{"formula": "vapor-phase ligand metathesis of IrF6 with AlI3 giving IrF5I and AlFI2", "xc": "PW6B95-D3(BJ)//ωB97X-D3(BJ)", "remark": "not checked against measurements; strong spin-orbit coupling is left out", "enthalpy change of the reaction at 298 K [kJ mol⁻¹]": -111.4}